Computed values

Q: What does HSE06 hybrid DFT give for the (101) surface of NbIr in P4/mmm (11.4 Å film) (remark: doubtful: the cells may differ in a second way, such as a distortion that only some of them made, so their differences needn't come from the stated change)?
A: The workfunction is 4.32 eV.